| crystal | space group | system | method | remark | result | lab value |
|---|---|---|---|---|---|---|
| tetragonal GaAlN₂ | P4/nmm | at a pressure of 10 GPa | HSE06+BSE | - | n_BSE(589 nm) 2.390 | - |
| CsH2SI | Pmma | - | r2SCAN | - | density 2.766 g/cm3; mean distance to the closest neighbouring atom 2.111 Å; unit cell dimension a 10.65 Å; unit-cell parameter b 5.568 Å; unit cell dimension c 5.948 Å; ⟨dNN⟩ (Cs site, 10-fold coordination) 3.778 Å | - |
| monoclinic Rb₄IrO₄ | C2/m | - | PBEsol | - | Voigt–Reuss–Hill shear modulus 14.79 GPa; Hill Young's modulus EH 37.94 GPa; maximum local spin moment 1.273 μ_B; Poisson's ratio νH in the Hill approximation 0.282; longitudinal wave velocity of the polycrystalline aggregate 3.054 km s⁻¹; polycrystalline shear wave velocity 1.681 km s⁻¹ | - |
| tetragonal Ti₅CuAl₄ | P4/mmm | - | PBEsol | - | C33 175.7 GPa; C44 114.5 GPa; Poisson's ratio νH in the Hill approximation 0.265; longitudinal wave velocity of the polycrystalline aggregate 6.969 km s⁻¹; polycrystalline shear wave velocity 3.938 km s⁻¹; Debye temperature derived from elastic moduli 524.7 K | - |
| monoclinic NaLi₃Be₂S₄ | Cm | at a pressure of 2 GPa | PBEsol | - | atomic volume 14.8 A^3/atom | - |
| monoclinic KCuH₂ | C2/m | uniaxial [001] strain of +1% | RS-DDH | - | calculated band-gap energy 2.91 eV | - |
| NbNiSi | P-62m | - | r2SCAN+rVV10+SOC | - | atomic volume 13.4 A^3/atom | - |
| cubic perovskite SrFeO3 | Pm-3m | +3% biaxial strain in the (110) plane, other dimensions held | HSE06 | - | DOS near EF (about ±0.2 eV) 0.086 states/eV per atom; spin polarization P close to the Fermi level 99.98 %; maximum local spin moment 3.716 μ_B; elastic strain energy 23.62 meV/atom; average in-plane normal stress (+ tensile, − compressive) 10.39 GPa | unstrained SrFeO3 (cubic perovskite, Pm-3m): ordered moment 2.7 μB (for Fe, spiral order, near-stoichiometric oxygen) |
| orthorhombic Ca₂AgPtIn₄ | Amm2 | - | r2SCAN+SOC | doubtful: it includes the strain energy of another functional's geometry | enthalpy of formation -0.61 eV/atom | - |
| SrAuZn2Sn | I4mm | - | PET-MAD-S 1.6 (machine-learned potential) | - | atomic volume 22.8 A^3/atom | - |
| cubic N₂H₈AtCl | F4̄3m | - | HSE06 | - | calculated minimum direct energy gap 4.680 eV | - |
| tetragonal In₂BP₃ | I4̄m2 | - | HSE06 | - | calculated band-gap energy 1.07 eV | - |